When La2RuPN (P4/nmm) is calculated with r2SCAN, the ΔE_f is -1.2 eV per atom.
When SrBiMnSbO6 (Pc) is calculated with r2SCAN+U, the closest Sb–O contact distance is 1.97 Å, the closest Mn–O contact distance is 2.13 Å, the closest Bi–O contact distance is 2.28 Å and the closest Sr–O contact distance is 2.50 Å.